Simulation summary

An O atom (bonded to 2 O) of intact adsorbed O3 on aminated monoclinic HfO2(001), with 3.8 bridging NH2 and 3.8 bridging OH per nm² (coverage 0.95 per nm²) was studied in PBEsol ΔSCF on r2SCAN+rVV10 geometries (remark: its lab check passed, but had no case like this; the surface is metastable, as it has a lower form; at best metastable, as a reacted form is lower; a bond of the surface opens; less sure, as electrons probably drifted into a level that the hole pulls down), where its O 1s binding energy (referenced to the vacuum level of the adsorbate-free surface, calibrated to one measured line) equals 538.75 eV and its O 1s relative binding energy (substrate line set to zero) equals 3.94 eV.